| compound | space group | case | method | result |
|---|---|---|---|---|
| orthorhombic antiperovskite Ca3SiO | #62 | Si 2p3/2 core level | DFT-HSE06 | E_B referred to the valence-band maximum (VBM) 98.06 eV |
| Ca4PdO6 | #167 | O 1s core level | DFT-HSE06 | E_B referred to the valence-band maximum (VBM) 526.38 eV |
| chalcopyrite CuGaTe2 | I-42d | Te 3d core level, reference: NiTe2, in space group 164 | DFT-r2SCAN | E_B referred to the valence-band maximum (VBM) 573.08 eV; core-electron binding energy shift (ΔCEBE) 0.46 eV; initial-state component of the XPS chemical shift -0.36 eV; final-state contribution to the core-level shift 0.82 eV |
| GaAl3Sb4 | #215 | Sb 3d core level, reference: antimony, in space group 166 | DFT-r2SCAN | E_B referred to the valence-band maximum (VBM) 527.44 eV; core-electron binding energy shift (ΔCEBE) -0.76 eV; initial-state component of the XPS chemical shift -1.26 eV; final-state contribution to the core-level shift 0.50 eV |
| Ti3SnO8 | Immm | Sn 3d5/2 core level | DFT-HSE06 | E_B referred to the valence-band maximum (VBM) 481.11 eV |
| GaAl3O6 | P-1 | Al 2p core level, reference: aluminium, in space group 225 | DFT-r2SCAN | E_B referred to the valence-band maximum (VBM) 72.26 eV; core-electron binding energy shift (ΔCEBE) -0.44 eV; initial-state component of the XPS chemical shift -2.95 eV; final-state contribution to the core-level shift 2.51 eV |
| Ag2GeO3 | #19 | Ge 3d core level, reference: germanium, in space group 227 | DFT-r2SCAN | E_B referred to the valence-band maximum (VBM) 29.68 eV; core-electron binding energy shift (ΔCEBE) 0.32 eV; initial-state component of the XPS chemical shift -0.43 eV; final-state contribution to the core-level shift 0.75 eV |
| rutile GeO2 | - | Ge 3d5/2 core level | DFT-HSE06 | E_B referred to the valence-band maximum (VBM) 28.89 eV |
| finnemanite (Pb5As3O9Cl) | - | O 1s core level | DFT-HSE06 | E_B referred to the valence-band maximum (VBM) 527.39 eV |
| scheelite SrWO4 | - | Sr 3d5/2 core level | DFT-HSE06 | E_B referred to the valence-band maximum (VBM) 128.97 eV |
| layered perovskite Sr2Nb2O7 | #36 | Nb 3d5/2 core level | DFT-HSE06 | E_B referred to the valence-band maximum (VBM) 203.00 eV |
| In3GaO6 | #206 | In 3d5/2 core level | DFT-HSE06 | E_B referred to the valence-band maximum (VBM) 439.25 eV |
| In7GaO12 | C2/c | Ga 2p3/2 core level | DFT-HSE06 | E_B referred to the valence-band maximum (VBM) 1111.80 eV |
| orthorhombic GeSe | - | Ge 3d5/2 core level | DFT-HSE06 | E_B referred to the valence-band maximum (VBM) 29.25 eV |
| Ba2VO4 | P21/c | O 1s core level | DFT-HSE06 | E_B referred to the valence-band maximum (VBM) 528.63 eV |
| Ag3PSe4 | #31 | Se 3d5/2 core level | DFT-HSE06 | E_B referred to the valence-band maximum (VBM) 53.15 eV |
| Sr7Hf(BO3)6 | #148 | B 1s core level, reference: ZrB2, in space group 191 | DFT-r2SCAN | E_B referred to the valence-band maximum (VBM) 188.86 eV; core-electron binding energy shift (ΔCEBE) 0.96 eV; initial-state component of the XPS chemical shift -1.99 eV; final-state contribution to the core-level shift 2.95 eV |
| beta-Lu2Si2O7 | - | Si 2p core level, reference: silicon, in space group 227 | DFT-r2SCAN | E_B referred to the valence-band maximum (VBM) 99.45 eV; core-electron binding energy shift (ΔCEBE) 0.66 eV; initial-state component of the XPS chemical shift -1.58 eV; final-state contribution to the core-level shift 2.25 eV |
| Sr2PtIrO6 | #12 | Ir 4f7/2 core level | DFT-HSE06 | E_B referred to the valence-band maximum (VBM) 61.60 eV |
| Ga3AlSb4 | P-43m | Al 2p core level, reference: aluminium, in space group 225 | DFT-r2SCAN | E_B referred to the valence-band maximum (VBM) 72.93 eV; core-electron binding energy shift (ΔCEBE) 0.23 eV; initial-state component of the XPS chemical shift -0.09 eV; final-state contribution to the core-level shift 0.32 eV |
| Pb3SnTe4 | #123 | Te 3d core level, reference: NiTe2, in space group 164 | DFT-r2SCAN | E_B referred to the valence-band maximum (VBM) 572.35 eV; core-electron binding energy shift (ΔCEBE) -0.27 eV; initial-state component of the XPS chemical shift -0.75 eV; final-state contribution to the core-level shift 0.47 eV |
| hexagonal GaS | - | S 2p core level, reference: 2H-TaS2, in space group 194 | DFT-r2SCAN | E_B referred to the valence-band maximum (VBM) 161.81 eV; core-electron binding energy shift (ΔCEBE) 1.00 eV; initial-state component of the XPS chemical shift 0.38 eV; final-state contribution to the core-level shift 0.62 eV |
| La2SiO5 | C2/c | O 1s core level, reference: IrO2, in space group 136 | DFT-r2SCAN | E_B referred to the valence-band maximum (VBM) 528.02 eV; core-electron binding energy shift (ΔCEBE) -1.98 eV; initial-state component of the XPS chemical shift -3.99 eV; final-state contribution to the core-level shift 2.02 eV |
| InO | #139 | In 3d5/2 core level | DFT-HSE06 | E_B referred to the valence-band maximum (VBM) 440.76 eV |